{"formula": "bare RuAl(110)", "case": "surface Ru atom (bonded to 6 Al and 4 Ru, and to C of the adsorbate; 0.1 Å above the adsorbate-free surface's top heavy atom; one of 4 alike) beside intact adsorbed MgCp2, coverage 1.00 per nm²", "xc": "PBEsol ΔSCF on r2SCAN+rVV10 geometries", "remark": "its lab check passed, but had no case like this; partly dissociated, with a bond stretched by over 18%; at best metastable, as a reacted form is lower", "core-level Ru 3d5/2 binding-energy shift (relative to the substrate's own line) [eV]": -0.03}
{"formula": "bare cubic TaN(100), distorted", "case": "Ru atom (bonded to 7 C, and to Ta of the surface) of intact adsorbed Ru(EtCp)2, coverage 0.65 per nm²", "xc": "r2SCAN ΔSCF on r2SCAN+rVV10 geometries", "remark": "not checked against measurements; the thin slab distorts; the surface is metastable, as it has a lower form; a lower magnetic state wasn't used; partly dissociated, with a bond stretched by over 18%; the slab is probably too thin, so it may be 0.4 eV off; a bond of the surface opens; less sure for a transition metal in a compound", "core-level Ru 3d5/2 binding-energy shift (relative to Ru bonded to 10 C in gaseous Ru(EtCp)2, after adding the adsorbate-free surface's work function) [eV]": -2.67, "initial-state part of the Ru 3d5/2 shift (relative to Ru bonded to 10 C in gaseous Ru(EtCp)2, after adding the adsorbate-free surface's work function) [eV]": -0.13, "final-state (screening) part of the Ru 3d5/2 shift (relative to Ru bonded to 10 C in gaseous Ru(EtCp)2, after adding the adsorbate-free surface's work function) [eV]": -2.54}
{"formula": "clean (001)-oriented C54 TiSi₂ surface", "case": "Ru atom (bonded to 4 C, and to 2 Si and 2 Ti of the surface) of intact adsorbed RuCp2, coverage 0.64 per nm²", "xc": "r2SCAN ΔSCF on r2SCAN+rVV10 geometries", "remark": "not checked against measurements; the thin slab distorts; the surface is metastable, as it has a lower form; partly dissociated, with a bond stretched by over 18%; a bond of the surface opens; less sure for a transition metal in a compound", "core-level Ru 3d5/2 binding-energy shift (relative to Ru bonded to 10 C in gaseous RuCp2, after adding the adsorbate-free surface's work function) [eV]": -2.76, "initial-state part of the Ru 3d5/2 shift (relative to Ru bonded to 10 C in gaseous RuCp2, after adding the adsorbate-free surface's work function) [eV]": 0.21, "final-state (screening) part of the Ru 3d5/2 shift (relative to Ru bonded to 10 C in gaseous RuCp2, after adding the adsorbate-free surface's work function) [eV]": -2.97}